First-principles data

[AM05] Rh2Pt3 (space group I4/mmm), (101) surface, 8.1 Å film: average DOS within approximately ±0.2 eV of the Fermi level = 1.948 states/eV per atom
[PBEsol] CGe7 (space group Pm), gallium dopant on a germanium site (GaGe) (site 3 of 7), 1 in 28: average DOS within approximately ±0.4 eV of the Fermi level = 0.142 states/eV per atom
[r2SCAN] CdMgSSe (space group P3m1), antimony dopant on a sulfur site (SbS) (site 3 of 3), 1 in 9: total spin magnetic moment of the cell = 1 μB, largest local magnetic moment (spin contribution) = 0.322 μB
[PET-OMat-S (machine-learned potential)] V2Ni3PtSi6 (space group Fmm2): atomic volume = 14.2 Å³ per atom